compound	symmetry	system	method	result
In2Ga2SbP3	Fmm2	-	PBEsol	effective mass of electrons 0.05 m_0
ordered W0.5Mo0.5Se2	P-6m2, no. 187	Sb replacing W, site fraction 1/4	PBE0	net spin magnetization integrated over the cell 1 μB; largest local spin magnetic moment μ_spin 0.309 μB